Compound  Symmetry  System  Theory  Remark  Result
monoclinic hafnium dioxide  -  (Ba_Hf + Va_O) complex, O sublattice position coordinated by 3 Hf atoms, mean separation 2.08 Å, total spin magnetization 0 μB (charge state +2), 1 μB (charge state +1)  DD-r2SCAN  one charge is never the lowest (negative U)  generalized coordinate change ΔQ, charge states +2/+1 5.37 amu^½ Å; maximum atomic displacement between charge states +2 and +1 0.81 angstrom
the reaction AlH3(N(CH3)3)* → AlH3* + N(CH3)3* on Al/Sc-terminated Al3Sc(111) precovered with 2.5 (MeCp) per nm²  -  2.03 nm² cell  harmonic transition-state theory on r2SCAN+rVV10//rev-vdW-DF2  the same calculation in rev-vdW-DF2 missed its lab check on clean surfaces' barriers; the surface itself rearranges; the layer rearranges into a higher form than its reference, and a lower one may exist; may include a further rebuilding of the surface; may be too fast, as any rise to the separated fragments isn't counted  log10 of the probability of reaction per impinging gas molecule at 300 °C, provided the layer does not block it -1.6
bare Ir(111) slab  -  recoil ejection of Ir from the surface, one run with a 12.25 eV kick on the outermost Ir, bonded to the surface by 9 Ir-Ir bonds, 25° from the outward normal at a random open azimuth, 0.76 nm² surface cell at 0 K  r2SCAN molecular dynamics  -  outward z-displacement of Ir at time 162.77 fs 3.54 angstrom; outward z-displacement of Ir at time 217.99 fs 4.02 angstrom; outward z-displacement of Ir at time 305.66 fs 4.52 angstrom
gaseous CrOBr2  -  name: dibromooxochromium  G0W0@ωB97X-D3(BJ)//ωB97X-D3(BJ)  not checked against measurements  negative of the energy of occupied level 7 relative to vacuum, counted from the highest, degenerate levels grouped 12.2 eV; negative of the energy of occupied level 8 relative to vacuum, counted from the highest, degenerate levels grouped 12.8 eV; negative of the energy of occupied level 9 relative to vacuum, counted from the highest, degenerate levels grouped 12.9 eV; negative of the energy of occupied level 10 relative to vacuum, counted from the highest, degenerate levels grouped 13.3 eV; negative of the energy of occupied level 11 relative to vacuum, counted from the highest, degenerate levels grouped 14.8 eV; negative of the energy of occupied level 12 relative to vacuum, counted from the highest, degenerate levels grouped 14.9 eV
InGaZnO4  P2/m  W on In's site next to Zn on Ga's site, with its cations ordered, on the In site with 6 O neighbours at a mean 2.19 Å, net spin 0 μB at charge +2 and 1 μB at charge +1  hybrid DFT (HSE06)  such energies were too low in their lab check  vertical photoionization energy for electron emission from charge state +1 1.73 eV; vertical emission energy for radiative hole capture at charge state +1 1.29 eV
(Ca, Ti) co-doped layered hexagonal GaN with 16.7% Ca and 16.7% Ti on the cation sites, layers held flat  -  film constrained in plane to the (0001) net of the wurtzite phase, equibiaxial strain 0%, alloy modeled by one Ga32Ca8Ti8N48 SQS  DFT (r2SCAN)  the same calculation in HSE06 missed its lab check  calculated bandgap (counting any defect levels) 1.50 eV
Co (cobalt)  #194  under equibiaxial tensile strain in the (0001) plane, relaxed along the normal  DFT (PBEsol)  -  E_strain at 12% biaxial strain 310.6 meV atom⁻¹; E_strain at 14% biaxial strain 385.6 meV atom⁻¹; E_strain at 16% biaxial strain 457.9 meV atom⁻¹
ordered Hf0.5Zr0.5O2  #7  (La_Hf + N_O) complex, ordered alloy, lowest-energy configuration for each charge state  hybrid DFT (HSE06)  the pair may not be bound; not checked against measurements  change in charged-state formation energy at E_F = VBM, q = -2, hydrostatic ΔV/V = -1.5% 380 meV; change in charged-state formation energy at E_F = VBM, q = -2, hydrostatic ΔV/V = +1.5% -360 meV; formation enthalpy change of the defect in charge state -2 with -2% equibiaxial strain in the (001) plane, Fermi energy at the valence-band edge 634 meV; formation enthalpy change of the defect in charge state -2 with +2% equibiaxial strain in the (001) plane, Fermi energy at the valence-band edge -580 meV; formation energy relative to the unstrained crystal at -1% strain under [100] uniaxial stress, charge -2, Fermi energy at the valence band edge 44 meV; formation energy relative to the unstrained crystal at +1% strain under [100] uniaxial stress, charge -2, Fermi energy at the valence band edge -44 meV
substitutional Ta on the Si site 4.6 Å below the Si/Ti-terminated C54-TiSi2(131) surface  -  shortest axis a, longest axis c  BEEF-vdW on rescaled rev-vdW-DF2 geometries  the same calculation in rev-vdW-DF2 missed its lab check on pure metals  Ta_Si defect formation energy with chemical potentials from solid Ta and solid Si 1.57 eV
one Pt adatom on the Ru(0001) surface biaxially compressed by 3%  -  -  RPBE  not checked against measurements  E_d (hopping, easiest direction) 0.186 eV
MoCl5 adsorbed on Si-terminated Mo3Si(110) precovered with 3.0 N(CH3)2 per nm²  -  1.35 nm² cell  rev-vdW-DF2  this method missed its lab check on clean surfaces; the layer rearranges into a higher form than its reference, and a lower one may exist  adsorption energy E_ads (negative = bound) -3.13 eV
rutile SnO2  P42/mnm  Al on Sn's site next to Ta on Sn's site, in its lowest form at each charge  hybrid DFT (HSE06)  not checked against measurements  ΔE^f (q = 0, hydrostatic, ΔV/V_0 = -1.5%) -197 meV; ΔE^f (q = 0, hydrostatic, ΔV/V_0 = +1.5%) 186 meV; ΔE_form (-2% biaxial strain, (001) plane, q = 0) -236 meV; ΔE_form (+2% biaxial strain, (001) plane, q = 0) 181 meV; change in defect formation energy at -1% strain under uniaxial stress along [100], charge state 0 -21 meV; change in defect formation energy at +1% strain under uniaxial stress along [100], charge state 0 23 meV
2H-molybdenum(IV) sulfide  #194  (C_S + Va_S) complex, 2H polytype, at the measured lattice, charge -1, Cs but nearly C3v symmetry, local vibrational mode: the 3rd highest of 3  hybrid DFT (HSE06)  -  harmonic frequency 540 cm^-1
fluorinated α-Al2O3(0001), with 15.3 F per nm²  -  ligand transfer F* + SiBr4 → Br* + SiFBr3, which hands Br to a top Al atom (originally bonded to 3 O and 3 F), 1.37 nm² cell  HSE06-D3(BJ)//r2SCAN+rVV10  not checked against measurements; a surface atom is also pulled from its site; the product has a lower form  ΔE_rxn (separated reactants → separated products) 2.28 eV; E_des(product) 0.54 eV
2×1-reconstructed Ge(001), otherwise H-terminated  -  reaction SiH3Cl(g) → SiH3* + Cl* (dissociative adsorption; SiH3 goes to the Ge atom and Cl to the Sn atom) at the two atoms of one dimer (bare Ge and bare Sn), periodic surface cell, 2.56 nm²  RPBE//r2SCAN+rVV10  not checked against measurements  binding energy before reaction (negative if bound) 0.27 eV; overall reaction energy, from the separated reactants to the product -0.71 eV
O out-diffusion at the Si/Ti-terminated Ti5Si3(0001) surface  -  surface coverage of 4.2 O atoms per nm², 2 per supercell, most weakly adsorbed atom going from its most favorable site no deeper than 2.15 Å to its most favorable surface site, the rest left on the surface  rev-vdW-DF2 + harmonic transition-state theory  not checked against measurements; the saddle leads to a state with another adatom moved  log₁₀(k/s⁻¹) at 200 °C -15.9; log₁₀(k/s⁻¹) at 300 °C -10.9; log₁₀(k/s⁻¹) at 400 °C -7.3
amorphous mixed oxide of indium, gallium and zinc in the atomic proportions 2:3:1  -  O atom (bonded to 3 Ga; 3.59 Å from the defect) at an O vacancy holding two H (charge 0; as two H on metals; the missing O was bonded to 2 In and 2 Ga; nearest metals Ga at 2.2 Å, In at 2.3 Å, In at 2.4 Å, Ga at 2.5 Å and In at 3.4 Å)  LAK on r2SCAN geometries  such values missed their lab check; a learned potential made the glass  NQCC C_Q for ¹⁷O 4.28 MHz
amorphous indium zinc oxide with an atomic In:Zn ratio of 5:1  -  In atom (bonded to 5 O; 3.23 Å from the defect) at an O vacancy holding one H (charge +1; as H on metal; the missing O was bonded to 4 In; nearest metals In at 2.0 Å, In at 2.3 Å, In at 2.5 Å, In at 2.9 Å and Zn at 3.4 Å)  DFT (r2SCAN)  not checked against measurements; a learned potential made the glass; without the cell's charged background, about 0.2 eV higher per unit of positive charge; with the core hole its sign may differ  initial-state indium 1s core-electron binding energy minus its mean value in the film without defects -0.23 eV; initial-state In 1s core-level binding energy shift relative to the same atom in the defect-free structure -0.04 eV
the reaction HCHO* → HCO* + H* on Rh(111) precovered with 11.9 F per nm²  -  1.01 nm² cell  harmonic transition-state theory on optB88-vdW//rev-vdW-DF2  the same calculation in rev-vdW-DF2 missed its lab check on clean surfaces' barriers; an adsorbed state may be short-lived; the barrier may be too high, as the path starts above the reactants' lowest state; only an estimate, as no saddle converged  300 °C reverse rate constant per site at unit coverages, log10(k/s⁻¹) 11.5
ordered AlSb0.5As0.5  #115  point defect Ru_Al, ordered phase of the alloy  hybrid DFT (HSE06)  -  0–0 transition energy for electron capture starting from charge state +1 0.97 eV; Franck–Condon shift for electron capture at charge +1 0.19 eV; mean energy of the phonons coupled to electron capture by a center of charge +1 27 meV; lower-bound Huang-Rhys factor for capture of an electron by the defect with charge +1 7.1; classical nonradiative multiphonon (NMP) barrier for electron capture in charge state +1 0.81 eV; emission maximum assuming radiative electron capture by a center of charge +1 0.78 eV
aqueous-phase reaction of two molecules of HF with the low-k SiCOH model cluster Si(CH3)(OH)2–OSi(OH)3 that breaks the Si–O bond  -  3 more waters included explicitly, 1 mol dm⁻³ etchant with its components already associated, proceeds associatively  PBE0-D3(BJ)/SMD//B3LYP-D4  this method missed its lab check; in ωB97M-V/SMD it lies below a neighboring minimum, so is no barrier from that side  G(TS2) − ΣG(isolated reactants) for Si–O bond breaking with 2 H transfers at 25 °C 52.2 kJ mol⁻¹
Al on Si's site near the interface of pseudomorphic Si0.75Ge0.25 on Si(001)  -  2.1 Å into the Si0.75Ge0.25 from interface 1, at a site bonded to 4 Si, Fermi level at the VBM of Si0.75Ge0.25, against fcc Al and Si  HISS  one site in one model; a hybrid's energy for a metal is a doubtful reference; not checked against measurements  defect formation energy in charge state -1 1.22 eV
ordered Ga0.25Al0.75P  #215  point defect Rh_Al, atomically ordered alloy, each species in equilibrium with its pure elemental phase  hybrid DFT (HSE06)  a hybrid suits this metal reservoir poorly; not checked against measurements  formation energy (charge -2, Fermi level at VBM) 5.74 eV
OH-terminated α-cristobalite SiO2(101) with 4.9 single Si-OH groups per nm²  -  band of the bend of OH bonded to Si (mixed with the Si-O stretch of OH bonded to Si; motion of the slab's own bonds; one mode per cell) at the reacting site before the step O-H* + Si(nPr)Cl3 → O-SiCl3* + C3H8, supercell cross-section 1.6 nm²  r2SCAN+rVV10  -  relative contribution of the named vibration to the band 61 %